First-principles data

Within DFT-PBEsol, the (11-20) surface of hexagonal Ca4Sb2Se [P-6m2] (9.9 Å film) is found to have a WF of 2.3 eV. Within DFT (LDA), a neutral vacant N site (Va(N)) (site 3 of 4) in tetragonal titanium nitride (Ti8N5) [P-4m2] (26-atom cell, Ti-rich) (remark: doubtful: it includes the strain energy of another functional's geometry) is found to have a formation energy of 0.5 eV. The (010) surface of Sn2Ge3SeTe4 [Cm] (6.3 Å film) was studied in DFT-PBEsol (remark: doubtful: the k-mesh, or the interpolation on it, may be too coarse), where its E_vac − E_CBM equals 4.2 eV. Within DFT (LDA), MoSeTe [R3m] is found to have a computed lowest direct band-gap energy E_dir of 1.276 eV. The (11-20) surface of ilmenite-type ZnGeO3 (7.6 Å film) was studied in DFT (LDA), where its E_vac − E_CBM equals 5.8 eV. Within PET-OMat-S (machine-learned potential), Sr4AlGa3Si4H4 [P3m1] is found to have a Debye temperature from elastic wave velocities of 408.7 K. orthorhombic titanium tungsten oxide (TiWO5) [Pmn21] was studied in PET-MAD-S 1.6 (machine-learned potential), where its isotropic shear modulus μ (Hill approximation) equals 51.57 GPa, its E_Hill equals 138.0 GPa, its Hill-averaged Poisson ratio equals 0.338, its longitudinal sound velocity vl (polycrystalline) equals 6.107 km s⁻¹, its polycrystalline transverse sound velocity equals 3.021 km s⁻¹ and its Debye temperature from elastic wave velocities equals 428.4 K. The (10-10) surface of trigonal indium gallium phosphide (In5GaP6) [P31m] (6.2 Å film) was studied in HSE06@PBE, where its E_vac − E_VBM equals 5.8 eV. monoclinic Hf-Ag-Zn-Al compound Hf4AgZnAl6 [C2/m] was studied in PET-OMAD-S (machine-learned potential), where its mean atomic volume equals 17 Å3/atom. Within DFT-PBE, substitutional Na on the Li site (Na(Li)) (site 1 of 2) in rhombohedral lithium tantalum niobium oxide (Li2TaNbO6) [R3] (1 in 8) is found to have a lattice parameter along the a axis of 5.246 Å, a c of 13.95 Å, an average distance from the dopant site to its 6 nearest neighbors of 2.338 Å and a relative change in volume per atom of 2.146 %. rhombohedral MgZnSnSiO6 [R3] was studied in DFT-PBEsol, where its mean atomic volume equals 10 Å3/atom. Within DFT-PBE, HgReO3 [Pm-3m] is found to have a D(E) averaged from about 0.4 eV below to about 0.4 eV above EF of 0.553 states/eV per atom, an isotropic shear modulus μ (Hill approximation) of 69.36 GPa, an E_Hill of 187.8 GPa, an elastic stiffness coefficient c11 of 323.8 GPa, an elastic stiffness coefficient c12 of 158.6 GPa and an elastic stiffness coefficient c44 of 61.69 GPa.